Computed values

Calculations on a Pb_{Fe} center in orthorhombic VFeO4 in #30 (1 of 4 replaced) with r2SCAN (remark: not the ground state) yield a substitutional energy of 2.13 eV. With r2SCAN, we obtain for the (001) surface of Fe2CoPt3 in P2/m (13.0 Å film) a surface energy of 1.93 J m⁻². Calculations on Fe substituting for Mn in MnNi7 in Fm-3m (1 in 4) with optPBE-vdW (remark: doubtful: it includes the strain energy of another functional's geometry) yield a substitutional energy of 0.13 eV. With r2SCAN, we obtain for the (001) surface of Ta3GeSi5 in C2 (19.8 Å film) a surface energy of 2.49 J m⁻². Calculations on trigonal Ti2WS6 in #162 with PBEsol+SOC yield a net magnetic moment μ of 0.13 Bohr magnetons per atom. Calculations on a neutral Al vacancy (site 1 of 2) in In3GaAl2P6 in Cm (36-atom cell) with PBEsol (remark: doubtful) yield a total magnetization of the cell of 0.193 μ_B and a largest atomic spin magnetic moment of 0.022 μ_B. Calculations on orthorhombic Ga5NiPdSr(010) in #44 (d_slab = 17.8 Å) with vdW-DF3-opt1 yield a work function of 4.08 eV. With PBEsol, we obtain for monoclinic Eu2CN2Cl2(010) in #12 (d_slab = 10.3 Å) a largest atomic spin magnetic moment of 6.762 μ_B. With PBEsol, we obtain for orthorhombic IrBa2O3(100) in #71 (d_slab = 7.7 Å) a DOS near E_F (about ±0.2 eV) of 0.954 states/eV per atom. Calculations on Nb2MoGa2 in P4/mbm with HSE06 yield a DOS near E_F (about ±0.4 eV) of 0.316 states/eV per atom. With MGGAC, we obtain for a Pd_{i}^{0} center in hexagonal Ga3PdSr2 in #187 (24-atom supercell) a DOS near E_F (about ±0.4 eV) of 0.522 states/eV per atom. Calculations on orthorhombic Ga2NiCa(001) in #63 (d_slab = 10.3 Å) with PBEsol yield a work function of 4.14 eV. With HSE06, we obtain for Ba2AuCu in R3m (remark: doubtful: it includes the strain energy of another functional's geometry) a ΔH_f of -0.39 eV atom⁻¹. Calculations on Ni4Au3In2 in C2/m with MACE-MPA-0 (machine-learned potential) yield a volume of 15.2 Å³/atom. Calculations on Au substituting for Ge in GeS2 in P42/nmc (1 in 8) with DD-RSH-CAM (remark: doubtful: the moment doesn't fit the electron count, so bands are partly filled on this k-mesh) yield a computed largest energy gap near the Fermi level of 0.477 eV, a computed HOMO-LUMO energy gap ΔE_HL of 0.000 eV, a total magnetization of the cell of 1.5 μ_B and a largest atomic spin magnetic moment of 0.166 μ_B. As measured, undoped GeS2 (amorphous) has an optical gap of 3.07 eV. Calculations on rhombohedral CuRh3 in #166 with r2SCAN yield a lattice constant a of 2.676 Å, a c-axis lattice parameter of 25.69 Å, a calculated density of 11.64 g/cm^3, a mean nearest-neighbor separation of 2.626 Å and a minimum interatomic distance of 2.611 Å.